First-principles data

BaMg2As2O8 in No. 148 by DFT-r2SCAN => lattice constant a 5.004 Å, lattice constant c 23.41 Å, density 4.551 g/cm³, mean distance to the nearest neighbour 1.840 Å, shortest distance from Mg to its first shell of neighbours 2.057 Å, longest distance from Mg to its first shell of neighbours 2.080 Å
TiSTe in No. 164, -4.5% biaxial strain in (0001), no Poisson relaxation by rVV10 (remark: without LO-TO splitting) => highest zone-center phonon frequency 382 cm-1
BaO3 in No. 41, under an applied pressure of 2.5 GPa by HLE16 => mean electronic relative permittivity 2.649, long-wavelength refractive index (mean over directions) 1.628
TiVGe in No. 129 by DFT-r2SCAN => lattice constant a 3.569 Å, lattice constant c 7.041 Å, density 6.347 g/cm³, mean distance to the nearest neighbour 2.572 Å
SnZrI6 in No. 148 by DFT-r2SCAN => lowest optical phonon at the zone centre (negative if imaginary) 20.18 cm⁻¹
Hg4ZnS5 in I-4m2, +0.5% uniaxial strain along [100] by PET-OMAD-S (machine-learned potential) (remark: without LO-TO splitting) => highest zone-center phonon frequency 280 cm-1
GaAl4AsSb4 in No. 160 by DFT-r2SCAN => lowest optical phonon at the zone centre (negative if imaginary) 39.63 cm⁻¹
ZrMn2S6 in No. 164 by rVV10 => elastic constant C44 12.62 GPa, largest spin moment on one atom 2.955 μB, Poisson's ratio (Hill average) 0.230
Pb4GeSn3 in No. 35, ε_[001] = +1.2%, uniaxial by DFT-PBEsol => volume 36.5 Å³/atom
RbMgCuSe2 in No. 13, in the unit cell of KMgCuSe2 by DD-r2SCANH => calculated smallest direct gap 4.234 eV
CaNbNO2 in I4cm by DFT-PBEsol => volume 12.2 Å³/atom
Ba2PdH4 in No. 139 by DFT-PBEsol => shear modulus (Hill average) 12.14 GPa, Young's modulus (Hill average) 32.57 GPa, elastic constant C11 68.05 GPa, elastic constant C12 19.12 GPa, elastic constant C13 20.59 GPa
tetragonal PtS by DFT-r2SCAN => elastic constant C44 29.11 GPa, Poisson's ratio (Hill average) 0.386, longitudinal speed of sound in a polycrystal 4.363 km/s, transverse speed of sound in a polycrystal 1.878 km/s, elastic Debye temperature 238.1 K
Ta6CN5 in No. 162 by DFT-PBEsol => lowest optical phonon at the zone centre (negative if imaginary) 115.0 cm⁻¹, resistivity from phonons at 300 K (in the basal plane) 25.99 μΩ cm, resistivity from phonons at 300 K (along c) 14.56 μΩ cm, electron-phonon coupling constant λ 0.290, electrons' mean free path at 300 K 8.976 nm
Hg4S2SeTe in No. 160 by vdW-DF3-opt2 => calculated band gap 0.00 eV
ScGa2AlSb4 in No. 12 by DFT-r2SCAN => mean distance from the Sc site to its 8 nearest neighbours 3.012 Å
SO2 in No. 19, +4.5% shear, axes [001] and [010] by r2SCAN+D4 => calculated band gap 2.91 eV
BiTeS2 in No. 5 by r2SCAN+D3(BJ) (remark: doubtful) => mean electron effective mass 0.36 m_e
BaCaGe4O10 in P1 by DFT-PBEsol (remark: without LO-TO splitting) => highest zone-center phonon frequency 815 cm-1
SrMg2Zn2 in No. 139 by MS2 => density of states within about 0.2 eV of the Fermi level 0.599 states/eV per atom
SnHfO3 in No. 160, (0001) plane strained biaxially by -3% by DFT-r2SCAN => strain normal to the (0001) plane 3.079 %
Mg3PCl3 in No. 6 by PBEsol+D3(BJ) (remark: doubtful: it includes the strain energy of another functional's geometry) => formation energy -1.34 eV/atom
W2Nb in No. 63, (100) plane strained biaxially by -2.4% by PET-OMAD-S (machine-learned potential) (remark: without LO-TO splitting) => highest zone-center phonon frequency 265 cm-1
Mg2AsP7 in No. 1 by PET-MAD-S 1.6+D3(BJ) (machine-learned potential) => bulk modulus 63 GPa
W3MoN4 in Pm by PET-MAD-S 1.6 (machine-learned potential) => volume 11.8 Å³/atom
Au2AgZn in No. 123, under an applied pressure of 8 GPa by HISS => density of states within about 0.2 eV of the Fermi level 0.233 states/eV per atom, mean Fermi velocity 11.76 10⁵ m/s
LaSc3S4 in Pm-3m, +0.75% biaxial strain in the (001) plane by DFT-HSE06 => calculated band gap 0.00 eV
IrPdCuAl in F-43m, -0.5% uniaxial strain along [110] by DFT-HSE06 => lowest optical phonon at the zone centre (negative if imaginary) 159.2 cm⁻¹
Ba3MoO6 in C2/m by PET-OMAD-S (machine-learned potential) => volume 16.6 Å³/atom
Ga7Sb5As2 in R3m, at 2 GPa by DFT-HSE06 => calculated band gap 0.30 eV
AgBi2AsS2 in I-4m2, at 1 GPa by DFT (LDA) => density of states within about 0.2 eV of the Fermi level 0.285 states/eV per atom
ScPdP in No. 216 by PET-OMat-S (machine-learned potential) => longitudinal speed of sound in a polycrystal 5.459 km/s, transverse speed of sound in a polycrystal 2.808 km/s, elastic Debye temperature 357.0 K